First-principles data

Task: estimate the rVV10 result for TiW2O8 (No. 164).
Answer: formation energy per atom -2.5 eV per atom

Q: What does DFT-r2SCAN give for Zr3Ti3Ge2P (No. 189)?
A: The formation energy per atom is -1.0 eV per atom.

Q: What does DFT-r2SCAN give for Mg2HgZnSe4 (No. 115)?
A: The formation energy per atom is -1.0 eV per atom.

Q: What does MACE-MPA-0 (machine-learned potential) give for V2Al5Zn (No. 65)?
A: The formation energy per atom is -0.2 eV per atom.

Task: estimate the MACE-MPA-0 (machine-learned potential) result for PdAuAgIn2 (P3m1).
Answer: formation energy per atom -0.2 eV per atom

Q: What does MACE-MPA-0 (machine-learned potential) give for AlHf2Ti (No. 123)?
A: The formation energy per atom is -0.2 eV per atom.

Task: estimate the PET-MAD-S 1.6 (machine-learned potential) result for HgHfF6 (No. 148) (remark: doubtful: it relaxed to a cell whose proportions differ from the given one's by over 8%).
Answer: formation energy per atom -3.1 eV per atom

Task: estimate the PET-MAD-S 1.6 (machine-learned potential) result for Lu4N2S2Se (C2/m).
Answer: formation energy per atom -2.1 eV per atom